Calculated properties

We ran finite-field PBEsol on those unreacted C-H bonds that were held in place (30 per cell) around the step O-H* + SiMe3(NMe2) → O-SiMe3* + HNMe2 on α-cristobalite SiO$_2$(101) with OSi(CH3)3 and OH surface densities of 2.4 and 2.4 nm⁻², respectively (simulation cell of 1.6 nm²) (remark: not checked against measurements; one of several forms of this termination; the product may have lower forms; each bond is taken as a local mode) and found that its summed infrared intensity of their stretches (after the step, field normal to the surface) is 24 km/mol.